Calculated properties

Formula	Space group	Case	Method	Remark	Result
wurtzite Al0.67Sc0.33N with Ca on 4.17% of the cation sites and O on 4.17% of the anion sites	-	stress-free, one quasi-random Al30Sc16Ca2N46O2 cell, uniform polarization reversal through the layered hexagonal structure	r2SCAN meta-GGA	the same calculation in r2SCAN+rVV10 missed its lab check; real films switch at far lower fields	theoretical intrinsic coercivity from the steepest slope of the polarization-reversal path, forward 13.0 MV/cm; ideal coercive field from the steepest point of the switching energy profile, backward 14.2 MV/cm
SrTiO3 perovskite	-	(111)-oriented film under -3% biaxial strain, space group C2/m, pseudocubic setting with a ≤ b ≤ c	DFT (PBEsol)	the same calculation in PBEsol on the r2SCAN+rVV10 structure missed its lab check	high-frequency dielectric constant along a 6.25; b-axis optical permittivity 6.36; cc component of the high-frequency dielectric tensor ε∞ 6.36
amorphous In-Ga-Zn oxide (In:Ga:Zn = 4:2:3)	-	O atom (bonded to 3 In and 1 Zn; 2.79 Å from the defect) at an O vacancy holding one H (charge -1; as H on metal; the missing O was bonded to 1 In, 1 Ga and 2 Zn; nearest metals In at 1.4 Å, In at 2.1 Å, In at 2.1 Å, Zn at 3.0 Å and Ga at 3.4 Å)	r2SCAN meta-GGA	such values missed their lab check; a learned potential made the glass; metals trap two of the electrons, and in HSE06 such forms are almost never as stable as charge +1	NQCC C_Q for ¹⁷O 3.88 MHz; EFG tensor asymmetry 0.47
the aqueous equilibrium [MoO3(OH)]⁻ + C6H6O2 ⇌ [MoO2(C6H4O2)(OH)(H2O)]⁻	-	ligand, in any protonation state: catecholate	ωB97M-V/SMD//B3LYP-D4 with 12 explicit outer waters plus a DLPNO-CCSD(T) correction found without them	not checked against measurements, and ωB97M-V/SMD's mean absolute error on binding constants is 1.8 log units	log K at 25 °C 0.9
gas-phase ion-pair formation e⁻ + AsH(iPr) → AsH⁻ + iPr⁺ + e⁻	-	-	B2GP-PLYP-D3(BJ)//ωB97X-D3(BJ)	not checked against measurements	thermochemical threshold at 0 K 8.63 eV
single Pb atom on freestanding 1H-MoS2 monolayer with one S vacancy in the top S layer	-	activated state for permeation through the membrane	r²SCAN+rVV10	-	E_def(sheet) 7.65 eV
amorphous oxide with a metal composition of In:Ga:Zn = 1:1:2	-	O atom (neighbours Zn at 1.88 Å (which has 3 O), Zn at 2.02 Å (4 O), In at 2.18 Å (5 O), Zn at 2.19 Å (4 O); 2.6 Å from the defect) at an O vacancy (charge +1; the missing O was bonded to 2 In and 2 Zn; nearest metals In at 2.0 Å, Zn at 2.0 Å, In at 2.5 Å, Zn at 2.6 Å and Zn at 3.5 Å)	LAK on r²SCAN geometries	a learned potential made the glass; this form is never the stable one in HSE06	Ns↑ − Ns↓ in the atom's PAW sphere 0.003 electrons; p-projected spin density integrated over the atomic PAW sphere 0.042 electrons
AlNi	Pm-3m	interstitial C diffusion, at the highest-energy saddle point for 3D diffusion, C coordinated by 2 Ni and 2 Al	r2SCAN meta-GGA	-	ħω of C (softer of two modes perpendicular to the path, fixed host) 84 meV; energy ħω of the higher of the two C modes transverse to the diffusion path (frozen lattice) 88 meV